DFT results

1. Mo2SeS3 (No. 156), +0.8% biaxial strain parallel to (0001): rev-vdW-DF2 orientationally averaged effective hole mass (harmonic average) 0.811 m0, total energy per atom referenced to zero strain 1.689 meV per atom, average in-plane stress (tensile positive) 2.004 GPa